Computed values

With DFT (PBEsol), we obtain for Mg at the Σ7 (321)[-111] symmetric tilt grain boundary in fcc Cu (one solute atom per 0.96 nm²) (remark: the same calculation in r2SCAN missed its lab check) a minimum segregation energy over all sites, relative to a substitutional site in bulk Cu (negative if bound) of -0.68 eV.

Calculations on Ge at the coincidence interface of Cu(111) with N-terminated TiN(111) (substituting on the most open Cu site, one solute atom per 0.66 nm², matched at 4:3 surface cells, rotated by 30°, TiN strained by -2.4% and -2.4%) with r2SCAN meta-GGA (remark: not checked against measurements; an idealized interface, with no sites tried inside the TiN) yield a segregation energy ΔE_seg from a bulk Cu substitutional site (negative if bound) of 0.11 eV.